{"formula": "NiCo2In3", "sg": "P4/mmm", "xc": "DFT (PBEsol)", "C13 [GPa]": 121.7, "C33 [GPa]": 194.5, "C44 [GPa]": 83.66, "maximum spin magnetic moment on a single atom [Bohr magnetons]": 0.614, "Poisson's ratio (Hill)": 0.324, "aggregate compressional wave velocity V_P [km s⁻¹]": 4.753}
{"formula": "tetragonal KNaLiVSe4", "sg": "I-4", "xc": "DFT (r2SCAN)", "softest optical mode frequency at q = 0 (negative if unstable) [cm-1]": 49.62}
{"formula": "Mn2Al2Ge", "sg": "P-3m1", "xc": "MACE-MPA-0 (machine-learned potential)", "E_f [eV atom⁻¹]": -0.2}
{"formula": "hcp Ru", "sg": "P6_3/mmc", "case": "+1% uniaxial deformation along [1-100]", "xc": "DFT (r2SCAN)", "D(E) averaged from about 0.2 eV below to about 0.2 eV above E_F [states/eV per atom]": 0.778, "average v_F [10⁵ m/s]": 6.719, "ΔE vs. the undeformed cell [meV atom⁻¹]": 2.160, "σ_uniaxial (tensile > 0) [GPa]": 5.057}
{"formula": "monoclinic TaPt5", "sg": "C2/m", "case": "(001) plane strained biaxially by -3%", "xc": "EAM (force field)", "V/N [Å3/atom]": 16}
{"formula": "tetragonal Li4OBrI", "sg": "I4mm", "xc": "DFT (r2SCAN)", "electron effective mass [m_0]": 0.44}
{"formula": "tetragonal MoPt2Cu", "sg": "P4/mmm", "xc": "RPA@PBEsol", "remark": "doubtful: it includes the strain energy of another functional's geometry", "E_f [eV atom⁻¹]": -0.3}
{"formula": "orthorhombic ScGaTe3", "sg": "Cmc2_1", "xc": "r2SCAN+D3(BJ)", "remark": "without LO-TO splitting", "highest Γ-point phonon frequency [cm-1]": 249}